Q: What does r2SCAN ΔSCF on r2SCAN+rVV10 geometries give for an Al atom (bonded to 4 Cl) of intact adsorbed Al2Cl6 on hydroxylated α-Al2O3(0001), with 15.3 bridging OH per nm² (coverage 0.73 per nm²) (remark: not checked against measurements; partly dissociated, with a bond stretched by over 18%)?
A: The EB(Al 2p3/2) − EB(Al 2p3/2 of Al bonded to 4 Cl in gas-phase Al2Cl6) is -3.86 eV, the Al 2p3/2 initial-state shift vs. Al bound to 4 Cl in Al2Cl6(g) is -3.06 eV and the final-state effect on the Al 2p3/2 core-electron binding energy shift from Al bonded to 4 Cl in gaseous Al2Cl6 is -0.80 eV.